Computed values

Compound, Space group, System, Functional, Result
Zn₃MnN, P4/mmm, -, r2SCAN, density of states within about 0.4 eV of the Fermi level 0.334 states/eV per atom; spin polarisation near the Fermi level -8.04 %; highest zone-centre vibration of the computed cell 618.0 cm⁻¹; largest spin moment on one atom 3.319 μB
PdTa₂Si₂, Immm, -, BEEF-vdW, density of states within about 0.4 eV of the Fermi level 0.326 states/eV per atom
PtRhTi₂, P4/mmm, -, HSE06, density of states within about 0.4 eV of the Fermi level 0.781 states/eV per atom
Mg3Y6CuNi2, Cmmm, -, r2SCAN, density of states within about 0.4 eV of the Fermi level 0.693 states/eV per atom; highest zone-centre vibration of the computed cell 220.2 cm⁻¹; energy of mixing from MgY2Cu and MgY2Ni in the P4/mmm structure -3.708 meV/atom
ZnMgPd₁₀, C2/m, -, optB86b-vdW, density of states within about 0.4 eV of the Fermi level 1.127 states/eV per atom
Pd₂In₅Sr, Immm, -, HSE06, density of states within about 0.4 eV of the Fermi level 0.291 states/eV per atom
Heusler AlPd₂Hf, Fm-3m, -, TASK, density of states within about 0.4 eV of the Fermi level 0.479 states/eV per atom
RhV, P2/m, -, r2SCAN, density of states within about 0.4 eV of the Fermi level 0.755 states/eV per atom
Cu₈Ru₃Ni, P-3m1, lattice fixed to that of Co₃NiCu₈, HSEsol, density of states within about 0.4 eV of the Fermi level 0.372 states/eV per atom
CdAlIr₄Sr₄Si₂, I4mm, -, HSE06, density of states within about 0.4 eV of the Fermi level 0.339 states/eV per atom
Ni₂La₂Ca₄SrBa, I4/mmm, -, PBEsol, density of states within about 0.4 eV of the Fermi level 0.946 states/eV per atom; highest zone-centre vibration of the computed cell 193.5 cm⁻¹; energy of mixing from SrCa2LaNi and BaCa2LaNi in the P4/mmm structure -0.761 meV/atom
BiSn₆Au₃Sb₂, C2/m, -, MVS, density of states within about 0.4 eV of the Fermi level 0.410 states/eV per atom
AuAgIr₂Hf₈, I4/mmm, -, HSE06, density of states within about 0.4 eV of the Fermi level 0.408 states/eV per atom; highest zone-centre vibration of the computed cell 182.9 cm⁻¹
Ga₆Sc₂HfLa₃, Cmmm, -, vdW-DF2, density of states within about 0.4 eV of the Fermi level 0.799 states/eV per atom
Mg3Hf3Cu3Zn2In, Imm2, -, AM05, density of states within about 0.4 eV of the Fermi level 0.365 states/eV per atom
MoS2, R-3m, -, LDA, density of states within about 0.4 eV of the Fermi level 0.460 states/eV per atom